Relaxed structures from a DFT study of Sr on Ga's site in Ga3AlAs4 (P-43m)

They can include metastable forms and reference structures, such as a clean host or a free molecule. Learned potentials proposed many of the starting structures, and made any amorphous part.

A periodic cell (Al6As24Ga17Sr, charge -1), relaxed in r2SCAN with forces of up to 0.21 eV/Å left:
48
Lattice="-5.6712 -5.6712 5.6712 -5.6712 5.6712 5.6712 -5.6712 0 -11.3425" pbc="T T T"
Ga -8.504 -0.083 -8.456
As -9.873 4.207 -7.127
As -9.924 -1.481 -7.046
As -7.158 1.217 -6.955
Ga -8.511 2.734 -5.655
Ga -8.474 -2.916 -5.633
Al -5.656 -0.078 -5.626
As -9.871 -4.345 -4.275
As -4.229 1.384 -4.259
As -12.729 4.244 -4.257
As -7.066 -1.463 -4.202
As -9.925 1.388 -4.196
Sr -11.712 -2.443 -2.968
Ga -5.655 -2.828 -2.779
Ga -8.431 0.007 -2.779
Ga -2.807 -0.018 -2.842
Ga -11.332 2.832 -2.823
As -4.222 -1.411 -1.395
As -12.71 1.396 -1.411
As -7.004 1.449 -1.428
As -9.893 4.233 -1.416
As -9.729 -1.295 -1.229
Ga -8.438 -2.854 0.049
Al -16.931 -0.045 -0.013
Al -5.632 0.01 0.013
Ga -8.471 2.82 -0.016
Al -11.257 0.03 0.058
As -12.746 -1.446 1.364
As -7.064 -1.386 1.443
As -4.201 1.395 1.435
As -7.059 4.289 1.357
As -9.898 1.474 1.469
Ga -5.639 2.893 2.743
Ga -11.33 -2.824 2.761
Ga -14.143 -0.035 2.81
Ga -8.476 0.029 2.849
Ga -5.71 -2.789 2.868
As -7.049 -4.299 4.25
As -9.946 -1.435 4.169
As -7.016 1.51 4.169
As -12.734 1.398 4.258
Ga -8.551 -2.889 5.574
Al -11.288 0.012 5.644
Al -5.626 0.078 5.591
Ga -8.465 2.825 5.67
As -7.607 -0.883 6.515
As -9.983 1.508 7.106
Ga -8.571 0.093 8.508

A periodic cell (Al6As24Ga17Sr, charge +1), relaxed in r2SCAN with forces of up to 0.18 eV/Å left:
48
Lattice="-5.6712 -5.6712 5.6712 -5.6712 5.6712 5.6712 -5.6712 0 -11.3425" pbc="T T T"
Ga -8.456 -0.039 -8.471
As -9.878 -1.478 -7.075
As -7.06 1.377 -7.102
As -9.928 4.187 -7.082
Ga -8.505 -2.977 -5.652
Al -5.707 -0.045 -5.69
Ga -8.512 2.689 -5.691
Al -11.304 5.635 -5.645
As -7.082 -1.49 -4.257
As -9.964 -4.27 -4.231
As -9.951 1.322 -4.21
As -4.27 1.346 -4.236
As -12.744 4.213 -4.249
Ga -5.675 -2.823 -2.772
Sr -11.355 -2 -2.805
Ga -2.832 -0.057 -2.838
Ga -8.38 0.008 -2.822
Ga -11.341 2.796 -2.834
As -12.729 1.321 -1.458
As -4.244 -1.427 -1.388
As -7.017 1.451 -1.404
As -9.935 4.216 -1.423
As -9.471 -1.114 -0.917
Al -5.657 -0.019 0.021
Ga -8.506 2.827 -0.031
Ga -8.398 -2.988 0.125
Al -11.357 0.04 0.137
As -12.808 -1.474 1.398
As -4.245 1.37 1.44
As -7.089 4.244 1.387
As -7.041 -1.408 1.489
As -9.908 1.478 1.467
Ga -11.335 -2.831 2.773
Ga -14.235 -0.028 2.792
Ga -8.5 0.012 2.833
Ga -5.66 2.848 2.773
Ga -5.677 -2.838 2.891
As -7.068 -4.326 4.235
As -9.968 -1.41 4.168
As -12.762 1.367 4.228
As -7.094 1.465 4.213
Ga -8.617 -2.982 5.531
Al -5.646 0.024 5.549
Al -11.347 -0.024 5.645
Ga -8.497 2.824 5.696
As -7.523 -1.132 6.603
As -9.992 1.452 7.069
Ga -8.627 0.011 8.484

A periodic cell (Al6As24Ga17Sr, charge +1, atomic moments summing to 1.2 μB), relaxed in r2SCAN:
48
Lattice="-5.6712 -5.6712 5.6712 -5.6712 5.6712 5.6712 -5.6712 0 -11.3425" pbc="T T T"
Ga -8.49 -0.055 -8.478
As -9.898 -1.483 -7.063
As -7.105 1.327 -7.072
Ga -8.498 -2.954 -5.65
Al -5.701 -0.052 -5.678
Ga -8.515 2.713 -5.691
Al -11.31 5.63 -5.656
As -9.916 -4.32 -4.259
As -12.754 4.22 -4.255
As -7.082 -1.487 -4.249
As -4.268 1.347 -4.244
As -9.957 1.355 -4.215
Ga -8.38 0.041 -2.856
Ga -5.67 -2.816 -2.773
Sr -11.36 -2.183 -2.808
Ga -2.834 -0.055 -2.838
Ga -11.342 2.827 -2.834
As -12.726 1.352 -1.456
As -4.243 -1.427 -1.385
As -7.013 1.453 -1.412
As -9.925 4.22 -1.416
As -9.454 -1.056 -0.928
Al -5.661 -0.02 0.015
Ga -8.503 2.817 -0.02
Ga -8.406 -2.987 0.102
Al -11.365 0.063 0.132
As -12.786 -1.478 1.386
As -4.257 1.367 1.447
As -7.092 4.243 1.385
As -7.056 -1.428 1.466
As -9.912 1.473 1.48
Ga -11.328 -2.836 2.774
Ga -14.199 -0.048 2.804
Ga -8.5 -0.001 2.832
Ga -5.662 2.858 2.777
Ga -5.682 -2.841 2.892
As -7.071 -4.325 4.24
As -9.951 -1.425 4.197
As -12.751 1.365 4.224
As -7.091 1.468 4.193
As -4.253 4.19 4.255
Al -5.638 0.054 5.545
Ga -8.607 -2.987 5.559
Al -11.346 -0.023 5.654
Ga -8.5 2.817 5.686
As -7.547 -1.067 6.6
As -9.993 1.454 7.078
Ga -8.631 0.041 8.519

A periodic cell (Al6As24Ga17Sr, charge +3), relaxed in r2SCAN:
48
Lattice="-5.6712 -5.6712 5.6712 -5.6712 5.6712 5.6712 -5.6712 0 -11.3425" pbc="T T T"
As -9.89 4.22 -7.114
As -7.421 0.982 -6.723
Ga -8.535 -2.917 -5.642
Al -5.583 -0.122 -5.598
Ga -8.575 2.812 -5.586
As -12.71 4.24 -4.283
As -9.988 -4.195 -4.193
As -7.081 -1.516 -4.232
As -9.976 1.374 -4.179
As -4.234 1.389 -4.242
Ga -8.4 0.015 -2.879
Ga -2.813 -0.046 -2.847
Ga -11.37 2.851 -2.801
Sr -11.867 -2.479 -2.493
As -4.227 -1.422 -1.419
As -12.76 1.385 -1.444
As -7.017 1.447 -1.416
As -9.894 4.235 -1.449
As -9.57 -1.127 -1.094
Ga -8.441 -2.93 0.036
Al -16.934 0.019 0.016
Al -5.645 -0.02 -0.018
Ga -8.478 2.836 -0.049
Al -11.344 0.087 0.07
As -12.747 -1.431 1.396
As -7.065 -1.38 1.431
As -4.24 1.404 1.412
As -9.88 1.484 1.434
As -7.074 4.249 1.392
Ga -5.731 -2.86 2.816
Ga -11.32 -2.844 2.786
Ga -2.87 -0.112 2.763
Ga -14.218 0.026 2.768
Ga -8.497 0.021 2.812
Ga -5.652 2.854 2.782
Ga -11.325 2.814 2.911
As -7.063 -4.312 4.231
As -4.266 -1.51 4.232
As -9.935 -1.399 4.186
As -12.759 1.372 4.236
As -7.09 1.467 4.202
Ga -8.546 -2.937 5.557
Al -11.332 -0.015 5.644
Al -5.585 0.054 5.551
Ga -8.474 2.847 5.669
As -7.446 -1.06 6.617
As -9.975 1.483 7.037
Ga -8.6 0.087 8.465

A periodic cell (Al6As24Ga17Sr, atomic moments summing to 0.6 μB), relaxed in r2SCAN with forces of up to 0.12 eV/Å left:
48
Lattice="-5.6712 -5.6712 5.6712 -5.6712 5.6712 5.6712 -5.6712 0 -11.3425" pbc="T T T"
Ga -8.49 -0.056 -8.476
As -9.896 -1.474 -7.052
As -7.095 1.331 -7.08
Al -5.708 -0.054 -5.676
Ga -8.52 2.704 -5.696
Al -11.306 5.626 -5.66
Ga -8.498 -2.962 -5.647
As -9.927 -4.319 -4.252
As -12.75 4.216 -4.253
As -7.089 -1.479 -4.238
As -9.954 1.341 -4.223
As -4.269 1.35 -4.244
Ga -5.672 -2.809 -2.768
Sr -11.346 -2.147 -2.802
Ga -2.833 -0.051 -2.839
Ga -8.395 0.03 -2.822
Ga -11.342 2.804 -2.835
As -4.241 -1.423 -1.376
As -12.732 1.34 -1.449
As -7.009 1.457 -1.418
As -9.931 4.217 -1.419
As -9.479 -1.091 -0.94
Al -5.668 -0.018 0.024
Ga -8.509 2.809 -0.024
Ga -8.402 -2.963 0.118
Al -11.34 0.05 0.121
As -12.791 -1.474 1.374
As -4.25 1.376 1.436
As -7.094 4.249 1.373
As -7.045 -1.429 1.489
As -9.923 1.481 1.485
Ga -11.335 -2.821 2.769
Ga -14.2 -0.051 2.798
Ga -8.5 0.006 2.834
Ga -5.662 2.866 2.768
Ga -5.674 -2.828 2.898
As -7.072 -4.32 4.241
As -9.962 -1.426 4.175
As -12.759 1.373 4.231
As -7.078 1.478 4.185
As -4.249 4.2 4.243
Ga -8.607 -2.955 5.548
Al -11.34 -0.02 5.643
Al -5.673 0.039 5.557
Ga -8.495 2.807 5.689
As -7.504 -1.119 6.634
As -9.997 1.455 7.083
Ga -8.612 0.026 8.482

A periodic cell (Al6As24Ga17Sr, charge +2, atomic moments summing to 0.6 μB), relaxed in r2SCAN with forces of up to 0.12 eV/Å left:
48
Lattice="-5.6712 -5.6712 5.6712 -5.6712 5.6712 5.6712 -5.6712 0 -11.3425" pbc="T T T"
Ga -8.466 -0.046 -8.477
As -9.9 -1.486 -7.091
As -7.083 1.354 -7.087
As -9.924 4.181 -7.08
Ga -8.504 -2.958 -5.66
Al -5.704 -0.05 -5.688
Ga -8.509 2.708 -5.683
Al -11.308 5.631 -5.651
As -7.084 -1.496 -4.258
As -12.746 4.217 -4.251
As -9.944 -4.289 -4.249
As -9.952 1.333 -4.203
As -4.273 1.336 -4.229
Ga -5.675 -2.827 -2.775
Sr -11.356 -2.067 -2.794
Ga -2.831 -0.062 -2.835
Ga -8.372 0.019 -2.834
Ga -11.342 2.812 -2.835
As -12.724 1.332 -1.46
As -4.246 -1.43 -1.396
As -7.015 1.46 -1.397
As -9.932 4.219 -1.423
As -9.431 -1.078 -0.886
Al -5.653 -0.017 0.008
Ga -8.502 2.837 -0.029
Ga -8.421 -3.021 0.101
Al -11.363 0.053 0.14
As -12.792 -1.477 1.404
As -4.251 1.364 1.447
As -7.087 4.242 1.398
As -7.065 -1.395 1.459
As -9.896 1.483 1.466
Ga -11.324 -2.845 2.78
Ga -14.228 -0.031 2.796
Ga -8.504 0.016 2.836
Ga -5.658 2.845 2.778
Ga -5.698 -2.856 2.871
As -7.071 -4.328 4.235
As -9.952 -1.41 4.189
As -12.753 1.357 4.223
As -7.105 1.468 4.214
Al -5.629 0.04 5.543
Ga -8.599 -2.999 5.558
Al -11.346 -0.028 5.653
Ga -8.5 2.833 5.696
As -7.55 -1.086 6.579
As -9.993 1.456 7.062
Ga -8.634 0.027 8.503

A periodic cell (Al6As24Ga17Sr, charge +2, atomic moments summing to 1.7 μB), relaxed in r2SCAN:
48
Lattice="-5.6712 -5.6712 5.6712 -5.6712 5.6712 5.6712 -5.6712 0 -11.3425" pbc="T T T"
As -7.445 0.941 -6.731
Ga -8.552 -2.918 -5.616
Al -5.571 -0.129 -5.611
Ga -8.62 2.794 -5.587
As -12.723 4.227 -4.289
As -10.017 -4.196 -4.168
As -7.077 -1.497 -4.242
As -9.998 1.381 -4.175
Ga -2.816 -0.03 -2.868
Ga -8.382 0.057 -2.892
Ga -11.387 2.842 -2.789
Sr -11.842 -2.46 -2.373
As -9.882 4.226 -1.458
As -4.218 -1.407 -1.421
As -12.776 1.392 -1.412
As -7.011 1.458 -1.438
As -9.539 -1.114 -1.109
Ga -8.394 -2.924 0.042
Al -16.96 0.025 0.025
Al -5.639 0 -0.024
Ga -8.47 2.831 -0.038
Al -11.331 0.091 0.078
As -9.907 -4.266 1.404
As -12.76 -1.44 1.36
As -7.039 -1.404 1.419
As -4.246 1.418 1.41
As -9.873 1.472 1.445
As -7.07 4.255 1.377
Ga -2.902 -0.134 2.742
Ga -5.705 -2.861 2.833
Ga -11.326 -2.822 2.769
Ga -14.211 0.021 2.761
Ga -8.478 -0.005 2.808
Ga -5.667 2.863 2.787
Ga -11.307 2.834 2.888
As -7.068 -4.307 4.228
As -9.942 -1.404 4.173
As -12.74 1.377 4.205
As -7.081 1.455 4.19
As -4.241 4.23 4.237
As -4.265 -1.503 4.253
Ga -8.575 -2.918 5.536
Al -11.333 -0.017 5.633
Al -5.609 0.061 5.554
Ga -8.483 2.832 5.649
As -7.41 -1.11 6.672
As -9.966 1.457 7.037
Ga -8.593 0.074 8.49

A periodic cell (Al6As24Ga17Sr, charge +1, atomic moments summing to 1.1 μB), relaxed in r2SCAN with forces of up to 0.15 eV/Å left:
48
Lattice="-5.6712 -5.6712 5.6712 -5.6712 5.6712 5.6712 -5.6712 0 -11.3425" pbc="T T T"
As -9.919 -1.511 -7.075
As -9.906 4.216 -7.076
As -7.228 1.166 -6.939
Ga -8.515 -2.934 -5.623
Al -5.665 -0.094 -5.627
Ga -8.545 2.73 -5.648
As -9.971 -4.239 -4.202
As -7.063 -1.511 -4.214
As -9.967 1.372 -4.188
As -4.26 1.37 -4.241
As -12.736 4.223 -4.249
Ga -8.378 0.042 -2.873
Ga -2.832 -0.049 -2.84
Ga -11.357 2.826 -2.796
Ga -5.657 -2.84 -2.743
Sr -11.608 -2.282 -2.552
As -4.231 -1.424 -1.381
As -12.743 1.365 -1.422
As -7.006 1.453 -1.418
As -9.909 4.225 -1.415
As -9.476 -1.064 -0.994
Al -16.968 -0.007 0.038
Al -5.649 -0.011 0.013
Ga -8.479 2.826 -0.019
Ga -8.409 -2.954 0.089
Al -11.335 0.082 0.127
As -12.781 -1.452 1.38
As -4.249 1.387 1.445
As -7.074 4.248 1.397
As -7.048 -1.422 1.461
As -9.888 1.481 1.483
Ga -11.329 -2.818 2.781
Ga -2.863 -0.099 2.835
Ga -14.218 -0.007 2.795
Ga -8.48 0.002 2.837
Ga -5.654 2.864 2.802
Ga -5.699 -2.862 2.88
As -7.078 -4.326 4.245
As -9.934 -1.422 4.199
As -12.75 1.358 4.246
As -7.066 1.457 4.21
Ga -8.58 -2.954 5.572
Al -5.603 0.042 5.567
Al -11.328 -0.025 5.659
Ga -8.475 2.824 5.679
As -7.464 -1.087 6.645
As -9.974 1.462 7.069
Ga -8.61 0.058 8.503

A periodic cell (Al6As24Ga17Sr, charge +1, atomic moments summing to 1.1 μB), relaxed in r2SCAN with forces of up to 0.13 eV/Å left:
48
Lattice="-5.6712 -5.6712 5.6712 -5.6712 5.6712 5.6712 -5.6712 0 -11.3425" pbc="T T T"
As -7.441 0.972 -6.692
Ga -8.521 -2.9 -5.615
Al -5.577 -0.103 -5.589
Ga -8.588 2.833 -5.583
As -12.712 4.246 -4.269
As -9.962 -4.234 -4.201
As -7.055 -1.485 -4.213
As -9.963 1.407 -4.177
Ga -8.394 0.041 -2.86
Ga -5.648 -2.841 -2.755
Ga -2.81 -0.019 -2.849
Ga -11.367 2.847 -2.783
Sr -11.832 -2.58 -2.484
As -15.555 -1.422 -1.452
As -4.219 -1.403 -1.407
As -12.755 1.406 -1.403
As -7.008 1.46 -1.425
As -9.881 4.241 -1.434
As -9.634 -1.172 -1.184
Ga -8.419 -2.86 0.04
Al -16.938 0.016 0.011
Al -5.631 0.01 -0.005
Ga -8.469 2.834 -0.021
Al -11.298 0.08 0.061
As -9.889 -4.25 1.42
As -12.735 -1.416 1.382
As -7.041 -1.383 1.439
As -4.218 1.428 1.418
As -7.062 4.272 1.384
As -9.887 1.485 1.455
Ga -11.318 -2.815 2.787
Ga -5.71 -2.842 2.842
Ga -2.888 -0.12 2.789
Ga -14.183 0.015 2.784
Ga -8.473 0.032 2.82
Ga -5.646 2.877 2.781
As -7.065 -4.292 4.243
As -9.931 -1.389 4.179
As -12.748 1.391 4.249
As -7.052 1.483 4.197
As -4.268 -1.502 4.261
Ga -8.549 -2.875 5.558
Al -11.317 0.002 5.647
Al -5.591 0.078 5.569
Ga -8.468 2.847 5.662
As -7.37 -1.088 6.694
As -9.959 1.482 7.057
Ga -8.558 0.098 8.475

A periodic cell (Al6As24Ga17Sr, atomic moments summing to 0.6 μB), relaxed in r2SCAN with forces of up to 0.19 eV/Å left:
48
Lattice="-5.6712 -5.6712 5.6712 -5.6712 5.6712 5.6712 -5.6712 0 -11.3425" pbc="T T T"
Ga -8.5 -0.165 -8.482
As -9.916 -1.557 -7.071
As -9.839 4.154 -7.134
As -7.296 0.977 -6.717
Al -11.212 0.056 -5.777
Ga -8.463 -2.956 -5.62
Ga -8.511 2.747 -5.59
Al -5.563 -0.181 -5.549
As -12.686 4.202 -4.262
As -9.86 -4.369 -4.248
As -7.046 -1.545 -4.174
As -9.913 1.356 -4.172
As -4.184 1.355 -4.244
Sr -12.01 -2.799 -2.93
Ga -5.657 2.753 -2.888
Ga -8.442 -0.076 -2.78
Ga -2.789 -0.075 -2.835
Ga -11.327 2.787 -2.798
As -4.203 -1.475 -1.407
As -9.86 -1.449 -1.386
As -12.702 1.355 -1.397
As -7.011 1.364 -1.407
As -9.863 4.176 -1.412
Ga -8.472 -2.865 -0.009
Al -16.881 -0.078 -0.008
Al -11.233 -0.051 0.015
Al -5.599 -0.052 0.009
Ga -8.451 2.763 -0.005
As -12.704 -1.482 1.393
As -7.06 -1.439 1.411
As -9.888 1.402 1.443
As -4.162 1.365 1.433
As -7.04 4.22 1.381
Ga -5.712 -2.864 2.834
Ga -14.125 -0.079 2.819
Ga -8.465 -0.023 2.817
Ga -5.622 2.823 2.761
Ga -11.314 2.747 2.904
As -9.939 -1.461 4.17
As -7.02 1.436 4.178
As -7.025 -4.348 4.254
As -12.736 1.339 4.278
Ga -8.537 -2.914 5.539
Al -11.295 -0.043 5.659
Ga -8.439 2.796 5.664
As -7.477 -0.962 6.571
As -9.947 1.448 7.079
Ga -8.55 0.075 8.521

A periodic cell (Al6As24Ga17Sr, charge -1), relaxed in r2SCAN:
48
Lattice="-5.6712 -5.6712 5.6712 -5.6712 5.6712 5.6712 -5.6712 0 -11.3425" pbc="T T T"
As -9.911 -1.476 -7.044
As -7.18 1.246 -7.013
Ga -8.466 -2.927 -5.67
Al -5.71 -0.068 -5.652
Ga -8.524 2.75 -5.7
Al -11.303 5.618 -5.693
As -9.858 -4.373 -4.334
As -4.247 1.376 -4.273
As -12.745 4.24 -4.253
As -7.075 -1.482 -4.203
As -9.95 1.403 -4.25
Ga -8.4 0.09 -2.872
Ga -2.821 -0.023 -2.844
Ga -11.322 2.833 -2.834
Ga -5.65 -2.793 -2.734
Sr -11.07 -2.464 -2.511
As -12.718 1.385 -1.463
As -6.982 1.504 -1.46
As -4.228 -1.387 -1.359
As -9.904 4.25 -1.424
As -9.329 -0.863 -0.853
Al -5.68 0.013 0.021
Ga -8.486 2.828 -0.019
Ga -8.403 -2.89 0.08
Al -11.32 0.094 0.088
As -12.719 -1.474 1.355
As -4.236 1.4 1.413
As -7.071 4.263 1.385
As -7.015 -1.448 1.501
As -9.927 1.513 1.505
Ga -11.264 -2.788 2.791
Ga -14.147 -0.059 2.763
Ga -8.472 0.026 2.831
Ga -5.645 2.853 2.784
Ga -5.65 -2.855 2.913
Ga -2.864 -0.068 2.851
As -9.897 -1.395 4.216
As -12.754 1.38 4.235
As -7.053 1.471 4.206
As -4.229 4.222 4.207
As -7.083 -4.3 4.264
Ga -8.524 -2.854 5.626
Al -5.7 0.017 5.618
Al -11.32 0.001 5.654
Ga -8.482 2.818 5.684
As -7.206 -1.32 6.908
As -9.952 1.444 7.095
Ga -8.519 -0.002 8.435

A periodic cell (Al6As24Ga17Sr, charge -1), relaxed in r2SCAN with forces of up to 0.12 eV/Å left:
48
Lattice="-5.6712 -5.6712 5.6712 -5.6712 5.6712 5.6712 -5.6712 0 -11.3425" pbc="T T T"
As -7.333 1.101 -6.866
Ga -8.588 2.762 -5.653
Ga -8.519 -2.909 -5.649
Al -5.709 -0.099 -5.609
As -9.897 -4.377 -4.319
As -4.276 1.395 -4.27
As -7.108 -1.489 -4.186
As -9.994 1.399 -4.215
Ga -2.872 -0.022 -2.845
Ga -8.452 0.053 -2.83
Ga -11.388 2.819 -2.817
Ga -5.705 -2.839 -2.748
Sr -11.56 -2.611 -2.68
As -4.277 -1.413 -1.387
As -12.775 1.387 -1.426
As -7.041 1.468 -1.434
As -9.947 4.235 -1.423
As -9.659 -1.154 -1.148
Al -5.691 0.008 0.011
Ga -8.53 2.819 -0.02
Ga -8.463 -2.843 0.053
Al -11.316 0.064 0.065
As -12.769 -1.457 1.356
As -4.26 1.405 1.415
As -7.119 4.269 1.375
As -7.08 -1.41 1.465
As -9.952 1.488 1.485
Ga -11.351 -2.817 2.776
Ga -14.186 -0.056 2.786
Ga -2.924 -0.108 2.845
Ga -8.519 0.024 2.83
Ga -5.691 2.869 2.758
Ga -5.739 -2.839 2.881
As -9.979 -1.406 4.18
As -7.087 1.492 4.176
As -4.261 4.218 4.201
As -7.127 -4.299 4.254
As -4.315 -1.494 4.29
As -12.799 1.379 4.259
Ga -8.596 -2.847 5.582
Al -5.705 0.062 5.586
Al -5.66 5.62 5.644
Al -11.362 -0.003 5.651
Ga -8.522 2.819 5.67
As -7.39 -1.14 6.747
As -10.02 1.471 7.086
As -7.109 4.232 7.082
Ga -8.594 0.056 8.456

A periodic cell (Al6As24Ga17Sr, charge +1, atomic moments summing to 1.1 μB), relaxed in r2SCAN with forces of up to 0.12 eV/Å left:
48
Lattice="-5.6712 -5.6712 5.6712 -5.6712 5.6712 5.6712 -5.6712 0 -11.3425" pbc="T T T"
As -7.383 1.018 -6.783
Ga -8.533 -2.912 -5.627
Al -5.611 -0.114 -5.609
Ga -8.587 2.788 -5.613
As -4.243 1.395 -4.255
As -12.723 4.232 -4.274
As -9.983 -4.227 -4.201
As -7.069 -1.5 -4.222
As -9.976 1.386 -4.191
Ga -8.399 0.036 -2.876
Ga -2.828 -0.039 -2.856
Ga -5.664 -2.846 -2.76
Ga -11.376 2.828 -2.795
Sr -11.792 -2.472 -2.499
As -4.231 -1.42 -1.406
As -12.769 1.382 -1.419
As -7.014 1.449 -1.434
As -9.9 4.228 -1.442
As -9.584 -1.142 -1.123
Al -16.953 0.008 0.014
Al -5.646 -0.005 -0.008
Ga -8.48 2.824 -0.036
Ga -8.42 -2.906 0.053
Al -11.319 0.081 0.075
As -12.762 -1.433 1.367
As -7.054 -1.4 1.438
As -4.236 1.41 1.412
As -7.077 4.255 1.376
As -9.895 1.482 1.456
Ga -5.718 -2.852 2.845
Ga -11.334 -2.821 2.773
Ga -2.889 -0.122 2.784
Ga -14.209 0.006 2.773
Ga -8.489 0.014 2.816
Ga -5.658 2.867 2.777
As -7.078 -4.313 4.232
As -9.944 -1.409 4.176
As -12.758 1.37 4.238
As -7.065 1.468 4.188
As -4.272 -1.508 4.25
Ga -8.565 -2.908 5.547
Al -11.33 -0.015 5.642
Al -5.606 0.059 5.557
Ga -8.474 2.833 5.659
As -7.412 -1.093 6.662
As -9.977 1.475 7.049
Ga -8.592 0.079 8.465
As -9.899 -1.438 9.896

A periodic cell (Al6As24Ga17Sr, atomic moments summing to 0.6 μB), relaxed in r2SCAN with forces of up to 0.17 eV/Å left:
48
Lattice="-5.6712 -5.6712 5.6712 -5.6712 5.6712 5.6712 -5.6712 0 -11.3425" pbc="T T T"
As -7.426 0.949 -6.63
Al -11.227 0.118 -5.784
Ga -8.505 -2.888 -5.613
Ga -8.559 2.83 -5.561
Al -5.577 -0.123 -5.544
As -12.702 4.249 -4.269
As -9.926 -4.277 -4.233
As -7.066 -1.491 -4.168
As -9.949 1.419 -4.159
Ga -5.682 2.82 -2.875
Sr -12.1 -2.794 -2.79
Ga -8.475 -0.028 -2.781
Ga -2.81 -0.013 -2.842
Ga -11.366 2.841 -2.774
As -15.526 -1.442 -1.47
As -9.894 -1.395 -1.386
As -4.22 -1.416 -1.409
As -12.746 1.41 -1.382
As -7.041 1.418 -1.411
As -9.887 4.237 -1.413
Ga -8.496 -2.805 -0.014
Al -16.907 -0.01 -0.01
Al -11.255 0.013 0.017
Al -5.62 0.007 0.003
Ga -8.469 2.825 -0.005
As -9.883 -4.249 1.429
As -12.73 -1.411 1.402
As -7.077 -1.388 1.407
As -4.18 1.435 1.419
As -9.902 1.459 1.444
As -7.059 4.28 1.379
Ga -5.733 -2.823 2.828
Ga -2.864 -0.121 2.825
Ga -14.171 0.002 2.81
Ga -8.478 0.029 2.816
Ga -5.639 2.887 2.762
Ga -11.331 2.799 2.907
As -9.952 -1.402 4.172
As -7.033 1.494 4.17
As -7.054 -4.291 4.25
As -4.271 -1.498 4.255
As -12.761 1.395 4.277
Ga -8.539 -2.836 5.541
Al -11.315 0.013 5.652
Ga -8.456 2.845 5.656
As -7.412 -0.958 6.617
As -9.963 1.499 7.069
Ga -8.552 0.13 8.492

A periodic cell (Al12As48Ga35Sr, charge +1, atomic moments summing to 1.2 μB), relaxed in r2SCAN with forces of up to 0.12 eV/Å left:
96
Lattice="5.6712 11.3425 5.6712 5.6712 5.6712 -11.3425 -5.6712 11.3425 -5.6712" pbc="T T T"
Ga 0.001 14.181 -14.179
As 1.415 15.612 -12.775
As 1.858 21.642 -12.312
Ga 2.825 14.201 -11.356
Al -0.034 16.995 -11.343
Ga 2.934 19.755 -11.246
As 3.825 10.293 -10.37
As 1.332 12.846 -9.955
As 7.082 12.728 -9.909
As -1.45 15.604 -9.923
As 4.255 15.585 -9.925
As 1.406 18.402 -9.918
As 4.299 21.273 -9.878
Ga 2.828 5.657 -8.477
Sr 5.649 9.113 -8.474
Ga -2.812 11.352 -8.513
Ga 2.706 11.434 -8.524
Ga -0.041 14.226 -8.504
Ga 5.673 14.171 -8.505
Ga 2.835 16.991 -8.497
Ga 0.003 19.84 -8.501
Ga 5.671 19.808 -8.509
Ga 2.837 22.681 -8.488
As 1.427 9.904 -7.093
As 4.262 12.724 -7.103
As -1.382 12.759 -7.108
As 1.423 15.58 -7.082
As 7.088 15.585 -7.091
As 4.25 18.413 -7.089
As 1.417 21.259 -7.093
As 7.042 21.269 -7.145
As 4.254 24.109 -7.09
As 4.194 7.016 -7.03
Ga 8.415 19.762 -5.778
Al -0.012 5.674 -5.661
Ga 2.818 8.443 -5.657
Al -5.631 11.33 -5.671
Al 0.009 11.34 -5.686
Ga -2.825 14.105 -5.676
Ga 2.834 14.154 -5.663
Ga 8.523 14.197 -5.661
Al 0.009 16.994 -5.667
Al 5.662 16.99 -5.676
Ga 2.838 19.839 -5.678
Al 5.659 22.679 -5.683
Al 5.659 11.414 -5.552
As -1.406 9.927 -4.282
As 4.242 9.899 -4.258
As -4.221 12.712 -4.298
As 1.415 12.741 -4.25
As -1.419 15.574 -4.26
As 4.248 15.582 -4.253
As 1.42 18.423 -4.268
As 7.07 18.405 -4.253
As 4.254 21.264 -4.267
As 1.377 7.083 -4.228
As 7.103 12.822 -4.194
As 9.932 15.612 -4.249
Ga 0.001 8.549 -2.862
Ga -2.838 11.338 -2.878
Ga 0.056 19.886 -2.86
Ga 2.821 5.668 -2.836
Ga 2.838 11.327 -2.829
Ga 0.008 14.173 -2.827
Ga 5.647 14.202 -2.785
Ga 2.832 17.011 -2.84
Ga -2.708 17.09 -2.834
Ga 5.665 19.848 -2.849
As -1.433 7.131 -1.461
As 1.429 4.224 -1.417
As 4.261 7.064 -1.419
As 1.426 9.906 -1.409
As -1.396 12.725 -1.429
As 4.249 12.74 -1.41
As 1.422 15.592 -1.419
As 7.067 15.597 -1.399
As 4.26 18.421 -1.428
As -1.332 18.508 -1.402
As 1.446 21.28 -1.438
Al 0.028 5.73 -0.109
Ga 2.848 8.475 -0.001
Al 0.014 11.32 0.006
Al 5.672 11.326 -0.002
Ga 2.835 14.166 0
Ga 8.494 14.171 0.004
Al 0.018 17.007 0.003
Ga 2.845 19.849 -0.017
As 4.251 9.912 1.408
As 1.423 12.743 1.414
As 7.082 12.745 1.414
As 4.247 15.585 1.415
As 1.421 18.44 1.407
Ga 2.84 11.321 2.827
Ga 5.671 14.168 2.826
Ga 2.832 17.009 2.816
As 4.268 12.73 4.242
